Computed values

Formula	Space group	Case	Method	CBM effective mass [m_e]
CsKSe3	Cm	-	DFT (r2SCAN)	0.45
Cs5AgSeS2	Cm	-	DFT-PBE	0.35
Hf4 Pt1 S8 Se2	Cm	-	DFT-PBE	0.90
Bi4 S3 Se2 Te1	Cm	-	PBE+D3	0.18
Br8 Li6 V1	Fm-3m	-	DFT (r2SCAN)	1.27
Al1 Cd1 In1 O4	R3m	-	DFT-PBE	0.21
yttrium tantalate (YTaO4)	P21	-	DFT (LDA)	1.38
2H-tungsten ditelluride	P63/mmc	-	rev-vdW-DF2	0.42
Br6 Mg1 Pb2	P-31m	-	DFT (LDA)	0.33
Mg3P2	Pn-3m	-	DFT-PBEsol	0.30
SnSiO4	C2	-	DFT-PBE	0.62
Bi3 I12 Sb1	R3	-	AM05	0.61
InS	C2/m	sheet, 3 layers	DFT (LDA)	0.33
In2 S1 Se1	R3m	sheet, 1-layer	rVV10	0.20
Cs1 H4 Rb3	Pm-3m	-	PW91	0.48
Mg2 N4 Si1 Sn1	Pc	-	DFT-PBEsol	0.27